Computed values

Li2TiO3 in C2/m, C2/m site ordering, fraction of unlike pairs = 39% by PBE -> heat of formation -2.45 eV atom⁻¹; vs expt.: Li2TiO3 (C2/c): formation enthalpy -1670.7 kJ/mol (298.15 K)
Hf2Zr4C3N3 in Cm by r²SCAN -> heat of formation -1.57 eV atom⁻¹
CsAgO in I4/mmm, I4/mmm starting geometry by LDA -> heat of formation -0.89 eV atom⁻¹
ordered Ge0.25Si0.75 in P3m1 by LAK -> heat of formation 0.04 eV atom⁻¹
Y3Sc4N7 in R-3m, R-3m order with 43% unlike pairs by r²SCAN -> heat of formation -2.05 eV atom⁻¹
Al3PAs2 in Imm2 by revPBE -> heat of formation -0.55 eV atom⁻¹
InB3N4 in Imm2 by PET-OMat-S+D3(BJ) (machine-learned potential) -> heat of formation -0.15 eV atom⁻¹
ordered Hg0.5Cd0.5Se0.5Te0.5 in P4/mmm by r²SCAN (remark: doubtful: it includes the strain energy of another functional's geometry) -> heat of formation -0.27 eV atom⁻¹
ordered Mg0.25Cd0.5Zn0.25S in P3m1, P3m1 site ordering, fraction of unlike pairs = 20% by PBE (remark: doubtful: it includes the strain energy of another functional's geometry) -> heat of formation -0.84 eV atom⁻¹
Ru3CN2 in Amm2 by PBEsol -> heat of formation 0.60 eV atom⁻¹
GeBi2SeTe3 in Imm2 by MS2 (remark: doubtful: it includes the strain energy of another functional's geometry) -> heat of formation -0.10 eV atom⁻¹
Ge2BiSbTe5 in R3m by LDA -> heat of formation -0.10 eV atom⁻¹